## rhombohedral Ba₂Pd₆InSi in R-3m
r²SCAN results
computed band gap: 0.00 eV

## monoclinic Ge₃TeSe₂ in P2₁/m
GW (G0W0@HSE06) results
computed band gap: 0.62 eV

## triclinic C₁₀H₈N₂S in P-1
HSE results
computed band gap: 4.01 eV

## orthorhombic Sr₄N₂Te in Cmcm
HSE results
computed band gap: 1.05 eV

## tetragonal Sc₅Au₄Al in P4/mmm
r²SCAN results
computed band gap: 0.00 eV

## monoclinic Sc₃Ti₂TaN₆ in C2/m
HSE results
computed band gap: 0.00 eV

## orthorhombic Gd₂Mg₃Ni₂ in Cmmm
r²SCAN results
computed band gap: 0.00 eV

## tetragonal Rb₂BaSnSe₄ in I-42m
r²SCAN+rVV10 results
computed band gap: 2.27 eV

## monoclinic ZnCoF₅ in C2/c
HSE results
computed band gap: 3.90 eV

## triclinic C₂₆H₃₂F₂S₂ in P-1
r²SCAN+rVV10 results
computed band gap: 2.40 eV

## trigonal Cs₃LaU₂O₉ in P-3m1
HSE results
computed band gap: 3.62 eV

## Ag3(CO3)2 in P-1
r²SCAN+rVV10 results
computed band gap: 0.24 eV

## tetragonal SrMgAsH in P4/nmm
HSE results
computed band gap: 1.89 eV

## TlIn2GaCl4 in P2/m
HSE results
computed band gap: 2.00 eV

## monoclinic Ag₅AuSe₄ in C2/m
HSE results
computed band gap: 0.00 eV

## rhombohedral UOICl in R3m
HSE results
computed band gap: 1.95 eV

## monoclinic FeAu₂ in C2/m
r²SCAN results
computed band gap: 0.00 eV

## triclinic dicalcium diborate in P-1
HSE results
computed band gap: 6.53 eV

## triclinic C₉H₁₂BrN₃O₄S in P-1
HSE results
computed band gap: 3.52 eV

## cubic Sr₂BiScO₆ in Fm-3m
HSE results
computed band gap: 3.85 eV

## Ru-1212 (Sr₂EuCu₂RuO₈) in P4/mmm
HSE results
computed band gap: 1.24 eV

## Rb2TlAs in P21/m
HSE results
computed band gap: 0.93 eV

## triclinic Hg₂SnF₆ in P-1
HSE results
computed band gap: 3.39 eV

## tetragonal VZn₂In in P4/mmm
r²SCAN results
computed band gap: 0.00 eV

## orthorhombic Ba₅Ti₂As₆ in Pbam
HSE results
computed band gap: 0.84 eV

## LaPd3Au9 in C2/m
HSE results
computed band gap: 0.00 eV

## BaAgInSe3 in P21/m
HSE results
computed band gap: 1.33 eV

## rhombohedral Rb₂NaSc₃F₁₂ in R-3m
HSE results
computed band gap: 8.34 eV

## Cu2GaSe2S in Cc
HSE results
computed band gap: 0.00 eV

## tetragonal V₈Al₇ in P4₂/mnm
r²SCAN results
computed band gap: 0.00 eV

## TlNpMoO6 in P-31c
HSE results
computed band gap: 2.36 eV

## triclinic C₂₈H₃₀N₄O₁₄S₂ in P-1
HSE results
computed band gap: 4.23 eV